O2S (space group Aea2) by r2SCAN+rVV10 => G 6 GPa, Young's modulus 16 GPa
B3Ca4LiN6 (space group Im-3m) by r²SCAN => G 53 GPa, Young's modulus 132 GPa
HgMgTe2 (space group I-42d) by r²SCAN => G 14 GPa, Young's modulus 36 GPa
Hf2N4Zr3 (space group C2/m) by r²SCAN => G 120 GPa, Young's modulus 306 GPa